Computed values

## AlNbRu3Ti(010) surface (Amm2, No. 38), thickness t = 8.6 Å
vdW-DF-cx results
DOS within ~0.2 eV of EF: 0.716 states/eV per atom

## nickel phosphorus triselenide (C2/m, No. 12), Ge-on-P substitution (Ge_P), 1-in-6 replacement
r2SCAN+rVV10 results
remark: not the ground state
total spin magnetic moment of the cell: 11 μ_B
maximum local spin moment: 1.300 μ_B

## ordered In0.5Ga0.5Se (C2/m, No. 12), nanosheet, thickness 1 layer
HSE12 results
calculated Eg: 2.7 eV

## Ti5Co3 (P4/mmm)
SOGGA results
remark: doubtful: the run may have ended in a false, metastable or unconverged electronic or spin state
DOS within ~0.4 eV of EF: 1.134 states/eV per atom
maximum local spin moment: 0.005 μ_B